Simulation summary

formula & space group & system & method & result \\
\hline
TaCrN$_2$ & P4/mmm, no. 123 & +4.5% equibiaxial strain in (001) & optB86b-vdW & magnetic moment per atom 0.67 μB per atom \\
Sc$_2$YAl$_3$O$_9$ & Cmmm, no. 65 & - & DFT-PBE & density ρ 4.496 g cm⁻³; average nearest-neighbor distance ⟨d$_{NN}$⟩ 1.932 angstrom; a 5.193 angstrom; lattice constant b 15.64 angstrom; c-axis lattice parameter 3.671 angstrom; average nearest-neighbor distance at the 12-coordinate Sc site 2.588 angstrom \\
ordered W$_{0.5}$Mo$_{0.5}$S$_{0.5}$Se$_{1.5}$ & Cm, no. 8 & - & PET-OMat-S+D3(BJ) (machine-learned potential) & isotropic shear modulus μ (Hill approximation) 35.54 GPa; Hill-averaged Young's modulus 87.74 GPa; ν (Hill average) 0.234 \\
Li$_2$ZrF$_6$ & P-31m, no. 162 & -1% equibiaxial strain in (0001) & SCAN & total energy per atom referenced to zero strain 1.225 meV atom⁻¹; average in-plane stress (σ$_{xx}$ + σ$_{yy}$)/2 (tensile > 0) -1.089 GPa \\
ordered ZnS$_{0.25}$Se$_{0.5}$Te$_{0.25}$ & P3m1, no. 156 & - & Stillinger-Weber (force field) & V/N 23.7 Å³/atom \\
ordered W$_{0.5}$Mo$_{0.5}$S$_2$ & - & ultrathin sheet, uniaxial strain of +1% in the sheet plane, transverse to the shortest primitive vector & MS2 & valence band maximum below the vacuum level 5.96 eV \\
Cs$_2$LiAsBr$_6$ & P4/mmm, no. 123 & - & SevenNet-0 (machine-learned potential) & E$_f$ -1.33 eV per atom \\
CuCo2Ge2 & Pmma & - & DFT-PBE & magnetic moment per atom 0.13 μB per atom \\